K6MgBr8 (Fm-3m) by r²SCAN+rVV10 => cell volume per atom 35.9 Å³ per atom
CaTiTa(PO4)3 (R3c) by r²SCAN+U => cell volume per atom 13.4 Å³ per atom